First-principles data

According to r2SCAN meta-GGA, cubic Si (space group Fd-3m) ((100) biaxial tension, equal in-plane strains, zero out-of-plane normal stress) has a Si–Si distance for the most elongated neighbor pair under 0% biaxial strain of 2.356 Å, a Si–Si distance for the most elongated neighbor pair under 0.8% biaxial strain of 2.364 Å, a Si–Si distance for the most elongated neighbor pair under 2% biaxial strain of 2.376 Å, a Si–Si distance for the most elongated neighbor pair under 4% biaxial strain of 2.396 Å, a Si–Si distance for the most elongated neighbor pair under 6% biaxial strain of 2.418 Å and a Si–Si distance for the most elongated neighbor pair under 8% biaxial strain of 2.438 Å. According to r2SCAN meta-GGA, CoSi2 (space group Fm-3m) (fluorite-type structure, in tension along [111], other stresses relaxed) has a bond length d of the most stretched Si–Si pair at a tensile strain of 0% of 2.656 Å, a bond length d of the most stretched Si–Si pair at a tensile strain of 1% of 2.675 Å, a bond length d of the most stretched Si–Si pair at a tensile strain of 2.5% of 2.703 Å, a bond length d of the most stretched Si–Si pair at a tensile strain of 5% of 2.754 Å, a bond length d of the most stretched Si–Si pair at a tensile strain of 7.5% of 2.816 Å and a bond length d of the most stretched Si–Si pair at a tensile strain of 8.8% of 2.848 Å.